One H2 molecule in densified amorphous SiO2 was studied in transition-state theory on r²SCAN on r²SCAN+rVV10 geometries (remark: not checked against measurements; the glass is a bond-switching model; uncertain by an order of magnitude or more; a real film may be far more permeable), where its log10 of the permeability in mol/(m s Pa) (dilute gas, 25 °C, median over 5 cells) equals -28.8, its log10 of the permeability in mol/(m s Pa) (dilute gas, 200 °C, median over 5 cells) equals -23.0, its log10 of the permeability in mol/(m s Pa) (dilute gas, 400 °C, median over 5 cells) equals -20.0 and its log10 of the permeability in mol/(m s Pa) (dilute gas, 900 °C, median over 5 cells) equals -17.0.